* Mn3Te4 (R-3m, no. 166), at the lattice parameters of Pt3Te4: rev-vdW-DF2 calculated band gap E_g 0.00 eV